In₃Al₂N₅ in R-3m
functional: HSE
calculated band gap: 2.54 eV
expt.: Al0.40In0.60N (alloy, P63mc): optical gap 2.3 eV (film, 298 K, apparent gap, high residual carrier concentration, optical transmittance)

La₂RhPt₃Sn₄ in P-4m2, under 6 GPa
functional: GGA-PBEsol
calculated band gap: 0.00 eV

MoCu₂Al in P4/mmm
functional: r²SCAN
calculated band gap: 0.00 eV

Ti₃VCrN₅ in R3m, -1% (0001) biaxial strain
functional: HSE
calculated band gap: 0.00 eV

LiO₂Br in P4₂/ncm, -1.2% (001) biaxial strain
functional: DD-RSH-CAM
calculated band gap: 4.93 eV

Pb₂ZnHgTe₄ in Cmmm
functional: r²SCAN
calculated band gap: 0.22 eV

Fe₂AsO in Imma
functional: GGA-PBEsol
calculated band gap: 0.00 eV

BaAgPb₆ in P4/mmm, lattice fixed to that of BaAgIn₆
functional: HSE
calculated band gap: 0.00 eV